Simulation summary

Compound & Method & Remark & Reaction threshold energy from thermochemistry at 0 K [eV] \\
\hline
reaction HfCl(OH)$_2$(g) + e⁻ → HfCl(OH)(g) + OH⁺(g) + 2e⁻ & r²SCAN-D4//ωB97X-D3(BJ) & not checked against measurements; the spin-orbit correction may lower a closed shell slightly too much & 18.73 \\
reaction La(NH$_2$)$_3$(g) + e⁻ → La(NH$_2$)$_2$(g) + NH$_2$⁺(g) + 2e⁻ & ωB97M-V//ωB97X-D3(BJ) & not checked against measurements & 15.22 \\
Cl-atom loss on electron ionization of gaseous BCl$_2$(OSiH$_3$) (products: BCl(OSiH$_3$)⁺ + Cl + 2 e⁻) & ωB97M-V//ωB97X-D3(BJ) & not checked against measurements & 11.48 \\
the gas-phase dissociative ionization e⁻ + AsH2(OiPr) → AsH(OiPr) + H⁺ + 2 e⁻ & ωB97M-V//ωB97X-D3(BJ) & not checked against measurements & 16.36 \\
gas-phase dissociative electron attachment e⁻ + InMe(OH2) → In(OH2)⁻ (as loosely held pieces) + CH3 & B2GP-PLYP-D3(BJ)//ωB97X-D3(BJ) & not checked against measurements & 1.83 \\
gas-phase dissociative ionization e⁻ + YCl3(SMe2) → YCl2(SMe2) + Cl⁺ + 2 e⁻ & B2GP-PLYP-D3(BJ)//ωB97X-D3(BJ) & not checked against measurements & 18.65 \\
the gas-phase dissociative ionization e⁻ + SiH(OSiH3) → SiH⁺ + SiH3O + 2 e⁻ & PBE0-D3(BJ)//ωB97X-D3(BJ) & not checked against measurements & 13.15 \\
dissociative electron attachment to gas-phase SiH$_2$(NH$_2$) forming NH$_2$⁻ and SiH$_2$ & ωB97M-V//ωB97X-D3(BJ) & not checked against measurements & 2.68 \\